Calculated properties

Se3TaTl (#62), (010) facet, 5.4 Å film by PBEsol -> CBM depth below vacuum 4.9 eV
CdMgS3Zn (#44), (010) facet, 7.9 Å film by LDA -> CBM depth below vacuum 4.2 eV
AgLiMoO4 (#82), (100) facet, 7.6 Å film by r2SCAN+rVV10 -> CBM depth below vacuum 3.9 eV
BGaNP (#12), sheet, 3 layers by rVV10 -> CBM depth below vacuum 4.1 eV
Rb3TaSe2Po2 (Fmm2), (110) surface, 21.2 Å film by LDA (remark: doubtful: the cell isn't fully relaxed) -> CBM depth below vacuum 3.5 eV
GaP (P42/mnm), (001) surface, 7.7 Å film by r2SCAN -> CBM depth below vacuum 4.0 eV; vs experimental value: GaP (cubic, F-43m): electron affinity 4 eV
As2Te2TiZr (#44), (100) facet, 3.6 Å film by PBEsol -> CBM depth below vacuum 4.4 eV
Ga2AlSb3 (Cmc21), (100) surface, 13.0 Å film by TASK -> CBM depth below vacuum 3.3 eV
Li2BrI (Cm), (010) surface, 10.8 Å film by WC -> CBM depth below vacuum 2.1 eV
Bi2S3Sb4Te6 (#8), sheet, 2 layers by HLE16 (remark: doubtful) -> CBM depth below vacuum 5.5 eV
Br2LuS2Sc, neutral Lu-on-Sc antisite in a sheet, 36-atom cell by r2SCAN (remark: doubtful) -> CBM depth below vacuum 4.3 eV
2H-tungsten ditelluride, sheet, 4 layers by r2SCAN+rVV10 -> CBM depth below vacuum 3.8 eV
BaCuSbSe3 (#11), (010) facet, 6.2 Å film by HISS -> CBM depth below vacuum 3.3 eV
HfZr3S8 (R-3m), sheet, 1 layer by rev-vdW-DF2 -> CBM depth below vacuum 5.5 eV
cadmium bromide, Tl dopant on a Cd site in a sheet, 1 in 12 by PBEsol+D3(BJ) -> CBM depth below vacuum 5.7 eV
Hg2SeTe (P-4m2), (100) surface, 11.2 Å film by HSE06 -> CBM depth below vacuum 4.5 eV
CaH4Pt (#71), (100) facet, 5.8 Å film by TM -> CBM depth below vacuum 3.5 eV
CSi6Sn (#8), (010) facet, 7.3 Å film by rev-vdW-DF2 -> CBM depth below vacuum 4.7 eV
Hf2ZrTiSe8 (P2/m), sheet, 1 layer by r2SCAN -> CBM depth below vacuum 5.3 eV
CdSb2Sr2 (#36), (100) facet, 9.5 Å film by PBEsol -> CBM depth below vacuum 3.2 eV
cubic magnesium silicide, (111) facet, 7.3 Å film by r2SCAN+rVV10 -> CBM depth below vacuum 2.5 eV
NaMnCl3 (R-3), (10-11) surface, 10.8 Å film by r2SCAN+rVV10 -> CBM depth below vacuum 2.7 eV
titanium dichloride, sheet by HSE06 -> CBM depth below vacuum 3.0 eV
GePdSe4 (#10), sheet, 1 layer by HSE06+D3(BJ) -> CBM depth below vacuum 5.1 eV